DFT results

We ran detailed balance with unit sticking on r²SCAN+rVV10//rev-vdW-DF2 on Ru(dmbd)(CO)3 adsorbed on Ru(10-11) (dmbd: 2,3-dimethylbutadiene) (remark: the same calculation in rev-vdW-DF2 missed its lab check on binding energies; some starts fell apart, so it may be short-lived) and found that its log10 of the desorption rate constant in s⁻¹ at 200 °C is -35.3, its log10 of the desorption rate constant in s⁻¹ at 300 °C is -25.5 and its log10 of the desorption rate constant in s⁻¹ at 400 °C is -18.7.

When MoOBr3 adsorbed on Mo(110) is calculated with detailed balance with unit sticking on RPBE//rev-vdW-DF2 (remark: the same calculation in rev-vdW-DF2 missed its lab check on binding energies), the log10 of the desorption rate constant in s⁻¹ at 200 °C is -19.5, the log10 of the desorption rate constant in s⁻¹ at 300 °C is -12.8 and the log10 of the desorption rate constant in s⁻¹ at 400 °C is -8.1.

We ran detailed balance with unit sticking on optB88-vdW//rev-vdW-DF2 on CH3CH(CH3)NH2 adsorbed on Rh(111) (remark: the same calculation in rev-vdW-DF2 missed its lab check on binding energies) and found that its log10 of the desorption rate constant in s⁻¹ at 200 °C is 1.9, its log10 of the desorption rate constant in s⁻¹ at 300 °C is 4.5 and its log10 of the desorption rate constant in s⁻¹ at 400 °C is 6.3.

We ran detailed balance with unit sticking on rev-vdW-DF2 on SiBr₃I/t-MoSi₂(112) (Si-terminated) (remark: this method missed its lab check on binding energies; an adsorbate has partly split) and found that its log10 of the desorption rate constant in s⁻¹ at 200 °C is 5.7, its log10 of the desorption rate constant in s⁻¹ at 300 °C is 7.4 and its log10 of the desorption rate constant in s⁻¹ at 400 °C is 8.6.